DFT results

- a-SiO2 with 4.1 surface OH sites per nm², band of the symmetric C-H stretch of CH3 bonded to N (2 modes per cell) at the reacting site before the step O-H* + (O)2Hf(C5H5)(NMe2)* → (O)3Hf(C5H5)* + HNMe2 (earlier: HfCp(NMe2)3 binds at O-H and loses NMe2 as HNMe2, then the grafted group loses NMe2 as HNMe2 to another O-H), computational cell 1.5 nm² in area: r2SCAN+rVV10 (remark: not checked against measurements; one small patch, and a learned potential made the glass) infrared intensity (per cell, field normal to the surface) 1.3 km/mol